Calculated properties

Formula, Symmetry, Functional, Plasma frequency [eV], Rms Fermi velocity [×10⁵ m/s], Resistivity times mean free path [×10⁻¹⁶ Ω m²], Lowest plasma frequency [eV], Highest plasma frequency [eV], Resistivity times mean free path along best axis [×10⁻¹⁶ Ω m²]
Ge3OY5, "P63/mcm, No. 193", DFT (r2SCAN), 1.70, 2.67, 47.5, 1.64, 1.80, 35.1
V5Ni4P4, I4/m, DFT (r2SCAN), 2.31, 2.01, 19.4, 2.30, 2.34, 18.6
InLa5Si2, "I4/mcm, No. 140", DFT (r2SCAN), 1.63, 1.91, 39.9, 1.52, 1.68, 37.2
IrNbRhZn, "I-4m2, No. 119", DFT (r2SCAN), 5.14, 6.84, 13.1, 3.08, 7.76, 5.72